Within LAK on r²SCAN geometries, an O atom (bonded to 2 In and 1 Ga at 1.88 to 2.27 Å) in InGaZnO4 with an amorphous structure (defect-free, quenched sample 6) (remark: such values missed their lab check; a learned potential made the glass) is found to have a ¹⁷O NMR quadrupolar coupling parameter C_Q of 5.22 MHz.
Within transition-state theory on ωB97M-V//r²SCAN+rVV10, the reaction O-H* + AlMe3 → O-AlMe2* + CH4 (AlMe3 = trimethylaluminium) at a full inhibitor layer of (dimethylamino)trimethylsilane (bound by SiMe3(NMe2) + H* → SiC3H9* + C2H7N; 2.7 per nm²), less one molecule per cell, on amorphous Al2O3 with 7.2 OH/nm² (1.11 nm² cell, gas at 10 Pa) (remark: not checked against measurements; one patch of a glass that a learned potential made; the slab has a lower form; with estimated vibrations) is found to have an activation energy of the reaction from the adsorbed state, from the local Arrhenius slope at 250 °C of 0.29 eV, a log10[k(250 °C)/s⁻¹] for the adsorbed precursor state reacting of 10.3, a log10 of the reverse rate constant in s⁻¹ at 250 °C of -8.6, an Arrhenius activation energy for desorption of the gaseous product at 250 °C of 0.16 eV, a log10 k_des (k_des in s⁻¹) for the gaseous product at 250 °C of 11.6 and a log10 of the reactive uptake coefficient at 250 °C of 0.0.